RPBE gives fcc Cu Σ5 (310)[001] symmetric tilt GB with C on an interstitial site (1 C/(0.20 nm² GB), tension ⊥ GB, T = 0 K, fixed lateral cell, 40-site bicrystal, min. width 3.6 Å, GB–GB distance 12 Å, ε vs. clean bicrystal length, tension > 0) a normal stress σ at a strain of 0% of -2.0 GPa, a normal stress σ at a strain of 3% of 2.3 GPa, a normal stress σ at a strain of 6% of 5.6 GPa, a normal stress σ at a strain of 9% of 7.7 GPa, a normal stress σ at a strain of 12% of 9.8 GPa and a normal stress σ at a strain of 15% of 11.3 GPa.